Formula & Space group & System & Method & Remark & Principal ¹¹B hyperfine value (smallest in size) [MHz] & Principal ¹¹B hyperfine value (middle in size) [MHz] & Principal ¹¹B hyperfine value (largest in size) [MHz] & Core-polarization part of the isotropic ¹¹B hyperfine coupling [MHz] \\
\hline
BN & F$\bar{4}$3m & O-for-N substitution neighboring a C-for-B substitution, charge -1, spin 1/2, about Cs symmetry, nucleus: B with 1 O at 1.52 Å, 2 N at 1.57 Å and 1 C at 1.58 Å, 1.58 Å from the atom with the most spin & hybrid DFT (HSE06) & in a test radical the isotropic part was over 25% off the all-electron value & -11.4 & -14.1 & -17.2 & 2.38 \\